Calculated properties

| Compound | Symmetry | System | Method | Result |
|---|---|---|---|---|
| Ti | P6/mmm | - | PBE | density of states at the Fermi level 0.903 states/eV per atom |
| Al3Ga3NP5 | Cm | uniaxially strained by +3% along [010] | PBE0@PBE | calculated band gap 1.22 eV |
| AlAs6GaY4 | P3m1 | - | PBEsol | density 4.260 g/cm³; mean distance to the nearest neighbour 2.625 Å; lattice constant a 4.314 Å; lattice constant c 21.81 Å; mean distance from the Y site to its 4 nearest neighbours 2.731 Å |
| hcp Ag | P6_3/mmc | (11-20) plane strained biaxially by -0.75% | LDA | density of states within about 0.2 eV of the Fermi level 0.292 states/eV per atom; mean Fermi velocity 12.92 10⁵ m/s |